First-principles data

- triclinic HfNbTaTiC4 [No. 2]: DFT-r2SCAN formation energy -0.94 eV atom⁻¹
- orthorhombic AlBiO4 [No. 65]: r²SCAN+D3(BJ)-ATM formation energy -1.87 eV atom⁻¹
- Zr5MnSb2 [I4/mcm]: DFT-r2SCAN (remark: doubtful) formation energy -0.60 eV atom⁻¹
- monoclinic Au4Ag2Li2Cd [No. 12]: optPBE-vdW (remark: doubtful: it includes the strain energy of another functional's geometry) formation energy -0.30 eV atom⁻¹
- monoclinic Tl2ZrBr6 [No. 12]: DFT-HSE06 formation energy -1.39 eV atom⁻¹
- tetragonal SrLa4Pt4 [No. 87]: DFT-r2SCAN formation energy -1.11 eV atom⁻¹
- rhombohedral Ta2NbAg6 [No. 166]: SOGGA formation energy 0.24 eV atom⁻¹
- Ga2TeSe [Pnma]: r²SCAN+D3(BJ) formation energy -0.53 eV atom⁻¹
- W2IrPt [P4/mmm]: PET-OMat-S (machine-learned potential) formation energy -0.25 eV atom⁻¹
- rhombohedral MnPdTe2 [No. 160], freestanding sheet, 1L: rVV10 formation energy -0.03 eV atom⁻¹
- tetragonal PdPtGe [No. 129]: r²SCAN+SOC formation energy -0.44 eV atom⁻¹
- orthorhombic TiWO4 [No. 30]: vdW-DF-cx (remark: doubtful: it includes the strain energy of another functional's geometry) formation energy -2.62 eV atom⁻¹